DFT results

compound & space group & system & method & volume [Å³/atom] \\
\hline
Ti$_{2}$CoSi & F$\bar{4}$3m & - & LDA & 12.7 \\
PdAg2Cu3Sn2 & Pm & -1.6% uniaxial strain along [100] & LDA & 15.2 \\